Simulation summary

* single oxygen vacancy near the interface between (100)-oriented orthorhombic Hf$_{0.5}$Zr$_{0.5}$O$_2$ and the amorphous SiO$_2$ beneath it, 3.0 Å into the orthorhombic Hf0.5Zr0.5O2 from interface 1, total charge +2, reaction: H in the O vacancy + H on a nearby anion → the vacancy + H2: r²SCAN + harmonic transition-state theory (remark: one path at one site in one model; only H's modes are counted; no tunnelling; not checked against measurements) hydrogen-to-deuterium isotope effect on the backward reaction rate at 125 °C 2.6, hydrogen-to-deuterium isotope effect on the backward reaction rate at 400 °C 2.1